DFT results

Crystal; Space group; Theory; Stiffness matrix element C66 [GPa]
spinel MnFe2O4; Fd-3m; r2SCAN; 82.7
chalcopyrite CuAlS2; I-42d; r2SCAN; 52.7